Within r2SCAN, hexagonal Laves phase Co3Mn2Ge (P63/mmc) ((11-20)-plane biaxial strain: -1.5%) is found to have a magnetic moment per atom of 2.1 μB/atom.